orthorhombic NaLi₂F₃ in Immm, #71, at 6 gigapascals; DFT (PBEsol); V/N 9 Å³/atom